When the reaction O-H* + MoO2Cl2 → O-MoO2Cl* + HCl at a full inhibitor layer of phenylphosphonic acid (bound by PhPO3H2 + OH* → PC6H6O3* + H2O; 3.4 per nm²), less one molecule per cell, on a-SiO2 with a surface OH coverage of 4.1 per nm² (in-plane cell area 1.45 nm²) is calculated with r2SCAN+rVV10 (remark: one patch of a glass that a learned potential made; the slab has a lower form), the reacting H-Cl distance at the transition state is 1.31 Å, the reacting Mo-O distance at the transition state is 2.04 Å, the reacting O-H distance at the transition state is 1.82 Å and the reacting Mo-Cl distance at the transition state is 2.87 Å.